First-principles data

At the PBEsol ΔSCF on r2SCAN+rVV10 geometries level, a Sb atom (in C2H6NSb; bonded to N, and to 2 O of the surface) of the adsorbed product of the step O-H* + O-Sb(NMe2)2* → (O)2Sb(NMe2)* + HNMe2 (earlier: Sb(NMe2)3 binds at O-H and loses NMe2 as HNMe2) on amorphous SiO2 with 4.1 OH per nm² (coverage 0.69 per nm²) (remark: not checked against measurements; one small patch, and a learned potential made the glass; the surface is metastable, as it has a lower form; the product may have lower forms; less sure, as electrons probably drifted into a level that the hole pulls down) shows a core-level Sb 3d5/2 binding-energy shift (relative to Sb bonded to 3 N in gaseous Sb(NMe2)3) of 1.21 eV.